DFT results

With r2SCAN, we obtain for tetragonal AcPaO4 (space group I41/amd) a magnetic moment of 0.00 Bohr magnetons per atom.

With r2SCAN, we obtain for monoclinic Sc5HfTi2N8 (space group C2/m) a magnetic moment of 0.00 Bohr magnetons per atom.

With HSE06+D3, we obtain for hexagonal cesium dichlorobromide (space group P63/mmc) a magnetic moment of 0.00 Bohr magnetons per atom.

Calculations on hexagonal CoPdCu2 (space group P-6m2) with r2SCAN yield a magnetic moment of 0.48 Bohr magnetons per atom.

Calculations on rhombohedral ZnGaSbTe (space group R3m) with HSE06 yield a magnetic moment of 0.00 Bohr magnetons per atom.

With r2SCAN, we obtain for orthorhombic AlTi2O4N (space group Cmcm) a magnetic moment of 0.00 Bohr magnetons per atom.

With r2SCAN, we obtain for tetragonal Li3AuAl4Te8 (space group P-4) a magnetic moment of 0.00 Bohr magnetons per atom.

With HSE06+D3, we obtain for MoS2 (space group P63/mmc) a magnetic moment of 0.00 Bohr magnetons per atom.

With r2SCAN, we obtain for cubic CoBe5 (space group F-43m) (remark: the magnetic order is undecided) a magnetic moment of 0.02 Bohr magnetons per atom.

Calculations on La3Al4O7 (space group C2/m) with r2SCAN yield a magnetic moment of 0.07 Bohr magnetons per atom.

With r2SCAN, we obtain for hexagonal CuW2N3 (space group P-6m2) a magnetic moment of 0.00 Bohr magnetons per atom.

Calculations on monoclinic Lu2ScGaO6 (space group P21/c) with r2SCAN yield a magnetic moment of 0.00 Bohr magnetons per atom.

Calculations on hexagonal AgRhO2 (space group P63/mmc) with r2SCAN yield a magnetic moment of 0.00 Bohr magnetons per atom.

With r2SCAN, we obtain for Y2CF (space group R-3m) a magnetic moment of 0.00 Bohr magnetons per atom.

With r2SCAN, we obtain for rhombohedral CaAl3SiCON3 (space group R3m) a magnetic moment of 0.00 Bohr magnetons per atom.

Calculations on monoclinic TaVP4 (space group Cm) with r2SCAN yield a magnetic moment of 0.00 Bohr magnetons per atom.